DFT results

Compound  Space group  Method  Result  lab value
RhGe  Pnma, no. 62  r2SCAN  density 9.63 g/cm³; energy above competing phases -59 meV/atom; cohesive energy 5.21 eV/atom; states at Fermi level 0.46 per eV per atom  density = 9.7 g/cm³ (experimental, not X-ray)
PtAuTe4  C2/m  r2SCAN+rVV10  density 9.79 g/cm³; energy above competing phases 9 meV/atom; cohesive energy 3.57 eV/atom; states at Fermi level 0.36 per eV per atom  -
NaCa2C6S2  R3m, no. 160  PBEsol  density 2.37 g/cm³; energy above competing phases 36 meV/atom; states at Fermi level 0.15 per eV per atom  -
Ti3Sn2O8  R-3m, no. 166  r2SCAN  density 4.06 g/cm³; cohesive energy 6.00 eV/atom  -
VB2  I41/amd, no. 141  r2SCAN  density 5.18 g/cm³; energy above competing phases 15 meV/atom; cohesive energy 6.44 eV/atom; states at Fermi level 0.45 per eV per atom  VB2 (P6/mmm): cohesive energy = 438.2 kcal/mol (derived from formation enthalpy at 298 K); VB2 (hexagonal, P6/mmm): density = 5.1 g/cm³ (theoretical density)
Be3BN  R-3m  PBEsol  density 2.29 g/cm³; energy above competing phases 324 meV/atom; states at Fermi level 0.06 per eV per atom  -
Sc6N7  P-3m1  r2SCAN  density 4.13 g/cm³; energy above competing phases 159 meV/atom; cohesive energy 6.29 eV/atom; states at Fermi level 0.14 per eV per atom  -
Be3ScO3F3  R3, no. 146  r2SCAN  density 3.16 g/cm³; cohesive energy 6.01 eV/atom  -
HgGeS  Cmc21  r2SCAN+rVV10  density 6.79 g/cm³; energy above competing phases 76 meV/atom; cohesive energy 2.73 eV/atom  -
TaWSi4  P4/mmm  r2SCAN+rVV10  density 9.53 g/cm³; energy above competing phases 39 meV/atom; cohesive energy 6.37 eV/atom; states at Fermi level 0.18 per eV per atom  -
AcP  P63/mmc, no. 194  r2SCAN  density 6.79 g/cm³; energy above competing phases 36 meV/atom; cohesive energy 5.17 eV/atom  -
Mg4SiN4  P21/m  r2SCAN  density 2.97 g/cm³; cohesive energy 4.38 eV/atom  -